Calculated properties

DFT (r2SCAN) run on Sr2ZnCd3Pb2Si2 (C2) finished: formation energy = -0.23 eV per atom
DFT (PBEsol) run on In5P4As (I-4) finished: formation energy = -0.21 eV per atom
r2SCAN+SOC run on SrAl2P2 (R-3m) finished: formation energy = -0.86 eV per atom
DFT (PBEsol) run on SnHgTeSe (Cm) finished: formation energy = -0.16 eV per atom
r2SCAN+rVV10 run on Zr5MoN6 (P-3m1) finished: formation energy = -1.73 eV per atom
hybrid DFT (HSE06) run on LiIBr₂ (P6₃/mmc) finished: formation energy = -0.91 eV per atom
DFT (PBEsol) run on Ga₇NAs₆ (R3) finished: formation energy = -0.28 eV per atom
SCAN+rVV10 run on lanthanum nitride (LaN) (P6₃/mmc) finished: formation energy = -1.60 eV per atom; vs experiment: LaN (Fm-3m): formation enthalpy -72 kcal/mol, or -1.56 eV/atom (298 K)
DFT (r2SCAN) run on CaLa2Li3 (P4/mmm) finished: formation energy = 0.09 eV per atom
DFT (LDA) run on BaCu3In (I4mm) finished: formation energy = 0.03 eV per atom
rVV10 run on InAl₂GaTeSe₃ (Cm) finished: formation energy = -0.54 eV per atom
hybrid DFT (HSE06) run on ordered Cs₀.₅K₀.₅H (R3m) finished: formation energy = -0.17 eV per atom